LDA predicts that the (010) surface of InGaAs2 (Pmc21) (21.6 Å film) has an IP of 4.91 eV. HSE06 gives an ultrathin sheet of Br2ClCr (C2/m, monoclinic) (2-layer slab) an IP of 7.59 eV. PBEsol gives CdInSSb(11-20) (R3m, rhombohedral) (8.8 Å thick film) an IP of 5.13 eV. HSE06 gives a thin film exposing the (010) face of LaPTe (~8 Å thick, indexed on the ordered crystal's axes, outermost Te replaced by S) an IP of 4.11 eV.